Calculated properties

According to harmonic transition-state theory on optB88-vdW//rev-vdW-DF2, the reaction Ru(tmm)(CO)3* + O* → Ru(CO)3* + CH2C(CH2)CH2O* on Ru(10-15) precovered with 8.9 O per nm² (1.69 nm² cell, tmm: trimethylenemethane) (remark: the same calculation in rev-vdW-DF2 missed its lab check on clean surfaces' barriers; the layer rearranges into a higher form than its reference, and a lower one may exist; an adsorbed state may be short-lived; the layer rearranges into a lower form than its reference; the layer has a lower arrangement that the search missed; the barrier may be far too high, as the path may not begin at the reactant's lowest pose; the search may have missed a lower arrangement of the layer; the barrier may be too low, as DFT didn't follow the whole path; DFT didn't follow the whole path; may be too fast, as any rise to the separated fragments isn't counted) has a log10 k_fwd (s⁻¹ per site, unit coverages) at 200 °C of -9.0, a log10 k_fwd (s⁻¹ per site, unit coverages) at 300 °C of -5.0 and a log10 k_fwd (s⁻¹ per site, unit coverages) at 400 °C of -2.2.
At the harmonic transition-state theory on RPBE//rev-vdW-DF2 level, the Mo((CH3)3CN)2(N(CH3)2)2* → Mo((CH3)3CN)2(CH3NCH2)(N(CH3)2)* + H* step on Mo(110) with a preadsorbed CH3 layer of 5.7 nm⁻² (slab cell with a surface area of 1.75 nm²) (remark: getting through the layer probably has a higher barrier; may be too fast, as any rise to the separated fragments isn't counted; the reactant is unbound in this method, so this means little) shows a log10(k_f/s⁻¹) at 200 °C of -44.6, a log10(k_f/s⁻¹) at 300 °C of -35.9 and a log10(k_f/s⁻¹) at 400 °C of -29.7.
According to harmonic transition-state theory on rev-vdW-DF2, Cl atom transfer from adsorbed AlClI3 to the Al-terminated NiAl(100) surface, leaving AlI3* (remark: this method missed its lab check on barriers; an adsorbate has partly split) has a log10(k_f/s⁻¹) at 200 °C of 10.5, a log10(k_f/s⁻¹) at 300 °C of 10.9 and a log10(k_f/s⁻¹) at 400 °C of 11.1.
According to harmonic transition-state theory on rev-vdW-DF2, the decomposition of surface-bound H2O to surface-bound OH and H on Ir(111) with 2.9 coadsorbed PF3 per nm² (slab cell with a surface area of 1.03 nm²) (remark: this method missed its lab check on clean surfaces' barriers) has a log10(k_f/s⁻¹) at 200 °C of 5.1, a log10(k_f/s⁻¹) at 300 °C of 6.3, a log10(k_f/s⁻¹) at 400 °C of 7.1 and a common logarithm of the rate constant of the back reaction in s⁻¹ per site, at 300 °C and unit coverages of 8.8.